We ran r²SCAN on r²SCAN+rVV10 geometries on a Mo atom (in F4Mo; bonded to 4 F, and to 2 O of the surface) of the adsorbed product of the step O-H* + O-MoF5* → (O)2MoF4* + HF (earlier: MoF6 binds at O-H and loses F as HF) on amorphous InGaZnO4 with 6.9 OH per nm² (coverage 0.86 per nm²) (remark: one small patch, and a learned potential made the glass; the surface is metastable, as it has a lower form; the product may have lower forms; less sure, as electrons probably drifted into a level that the hole pulls down) and found that its Mo Bader charge (core-hole state, incl. hole charge) is 2.63 e and its number of electrons gained by the adsorbate on core-hole formation from Bader analysis, which overestimates the charge transfer is 0.93.
We ran r²SCAN on r²SCAN+rVV10 geometries on a Mo atom (in a molecule with no bond to the surface; bonded to 4 N) of intact adsorbed Mo(NtBu)2(NMe2)2 on α-cristobalite SiO$_{2}$(101) surface with 4.9 single silanol groups per nm² (surface concentration Γ = 0.61 nm⁻²) and found that its ground-state Bader charge of Mo is 2.20 e, its Mo Bader charge (core-hole state, incl. hole charge) is 1.84 e and its number of electrons gained by the adsorbate on core-hole formation from Bader analysis, which overestimates the charge transfer is 0.08.
We ran r2SCAN meta-GGA on a substitutional molybdenum impurity at the tungsten site next to a substitutional phosphorus impurity at the selenium site in 2H-tungsten diselenide (2H polytype, at the measured lattice, charge -1, atom: Mo with 1 P at 2.44 Å and 5 Se at 2.52 to 2.53 Å, part of the defect) and found that its ground-state Bader charge of Mo is 0.96 e.